{"formula": "PdPt3Si4", "sg": "No. 6", "case": "+3.6% shear strain between [001] and [100]", "xc": "PBEsol", "density of states N(E) averaged over approximately EF ± 0.2 eV [states/eV per atom]": 0.235, "E_strained − E_unstrained [meV atom⁻¹]": 6.030, "shear stress component [GPa]": 3.608}
{"formula": "TiIn2CoN4", "sg": "No. 187", "xc": "PBEsol", "density of states N(E) averaged over approximately EF ± 0.2 eV [states/eV per atom]": 0.317, "DOS spin polarization near EF [%]": -57.54, "largest on-site spin moment [μB]": 1.788}
{"formula": "MoW2Si6", "sg": "No. 21", "case": "+1.5% biaxial strain in the (001) plane", "xc": "MACE-MPA-0 (machine-learned potential)", "remark": "without LO-TO splitting", "top zone-centre optical mode [cm⁻¹]": 431}
{"formula": "VWS2Se2", "sg": "No. 156", "case": "+2.4% biaxial strain in the (0001) plane", "xc": "rev-vdW-DF2", "length of lattice vector a [Å]": 3.315, "c [Å]": 12.33, "density [g/cm^3]": 6.462, "mean distance to the closest neighbouring atom [Å]": 2.447, "minimum distance from W to its nearest neighbors [Å]": 2.437, "d_max from W to its first coordination shell [Å]": 2.557}
{"formula": "KSrZrNbO6", "sg": "P42/mmc", "xc": "MACE-MPA-0 (machine-learned potential)", "average volume per atom [Å³ per atom]": 14.1}
{"formula": "In4Sb3P", "sg": "No. 215", "xc": "MACE-MPA-0 (machine-learned potential)", "lowest ω_opt(Γ) (< 0 if imaginary) [cm⁻¹]": 43.96}
{"formula": "PbBaO2", "sg": "No. 166", "xc": "PBE+D3(BJ)", "enthalpy of formation [eV/atom]": -1.52}
{"formula": "PtSnS4", "case": "two-dimensional (2D) nanosheet", "xc": "PBE0@PBE", "calculated E_gap [eV]": 2.78}
{"formula": "SiO2", "sg": "No. 1", "case": "-2% biaxial strain in the (001) plane", "xc": "Tersoff (force field)", "E_strained − E_unstrained [meV atom⁻¹]": 3.936, "average in-plane stress (σxx + σyy)/2 (tensile > 0) [GPa]": -1.659}
{"formula": "Bi2O2Se", "sg": "No. 139", "case": "+0.8% biaxial strain in the (110) plane", "xc": "SevenNet-0 (machine-learned potential)", "E_strained − E_unstrained [meV atom⁻¹]": 1.065, "average in-plane stress (σxx + σyy)/2 (tensile > 0) [GPa]": 1.105}
{"formula": "zinc-blende GaN", "xc": "HSE06@PBE", "calculated E_gap [eV]": 2.73, "experiment": "band gap 3.3 eV (zincblende, 0 K, direct)"}
{"formula": "Ta2LiRbO6", "sg": "No. 225", "case": "at 2.5 GPa", "xc": "PBEsol", "Voigt-Reuss-Hill Poisson ratio ν_VRH": 0.257, "longitudinal sound velocity vl (polycrystalline) [km s⁻¹]": 7.238, "polycrystalline transverse sound velocity [km s⁻¹]": 4.139, "θD from elastic constants [K]": 590.3}
{"formula": "GaAuSeTe", "sg": "No. 160", "xc": "SevenNet-0 (machine-learned potential)", "average volume per atom [Å³ per atom]": 28.7}
{"formula": "BiSbS3", "case": "sheet", "xc": "r²SCAN+SOC", "remark": "doubtful", "E_vac − E_CBM [eV]": 5.31}
{"formula": "Pt2Sn2S4Te3Se", "case": "two-dimensional (2D) nanosheet, +4.5% uniaxial strain along a shortest lattice vector", "xc": "revPBE", "calculated E_gap [eV]": 0.00}
{"formula": "MnRu2O4", "sg": "I41/amd", "xc": "PBE+U", "largest on-site spin moment [μB]": 4.560}
{"formula": "CuAl2", "sg": "No. 164", "case": "+2.4% biaxial strain in the (0001) plane, other dimensions held", "xc": "RPBE", "density of states N(E) averaged over approximately EF ± 0.2 eV [states/eV per atom]": 0.244, "mean Fermi speed [10⁵ m/s]": 10.13}
{"formula": "Nb3SnPb2O9", "sg": "No. 123", "xc": "SevenNet-l3i5 (machine-learned potential)", "average volume per atom [Å³ per atom]": 13.9}
{"formula": "Mo3WSe2Te6", "sg": "No. 156", "case": "+2.4% biaxial strain in the (0001) plane", "xc": "HSE06@PBE", "remark": "doubtful: the step to a band edge, which was taken from another method's bands, may not hold here", "calculated E_gap [eV]": 0.55}
{"formula": "GeBi3SbTe7", "sg": "No. 156", "xc": "rVV10", "conduction-band effective mass [mₑ]": 0.11}
{"formula": "Bi2PbTe4", "case": "two-dimensional (2D) nanosheet", "xc": "HSE06", "calculated E_gap [eV]": 1.47}
{"formula": "ZnSiN2", "sg": "R3m", "xc": "AM05", "remark": "without LO-TO splitting", "top zone-centre optical mode [cm⁻¹]": 1005}
{"formula": "HgSnSeTe", "sg": "No. 6", "xc": "r2SCAN", "calculated E_gap [eV]": 0.00}
{"formula": "RbNaO8Br2", "sg": "R3m", "xc": "LDA", "enthalpy of formation [eV/atom]": -0.52}